Computed values

AlNbF8 (Amm2) / rSCAN (remark: doubtful: it includes the strain energy of another functional's geometry) / ΔH$_f$: -3.4 eV per atom